First-principles data

| crystal | system | theory | remark | result |
|---|---|---|---|---|
| rutile TiO2 with 2 Y for Ti and 1 O vacancy in 12 formula units | lowest arrangement found, stress-free, space group P1 | HSE06 on r²SCAN+rVV10 geometries | not checked against measurements; the rutile cell can't hold a distortion that may lower it | calculated energy band gap 3.68 eV |
| tetragonal P42/nmc phase of Hf0.5Zr0.5O2 with Sn on 6.25% of the cation sublattice and charge-uncompensated vacancies on 3.12% of the O sublattice | 0 GPa, Hf15Zr15Sn2O62 quasirandom supercell, single configuration | r²SCAN | not checked against measurements; the tetragonal cell is distorted, and is tetragonal only on average | calculated energy band gap (counting any defect levels) 3.20 eV |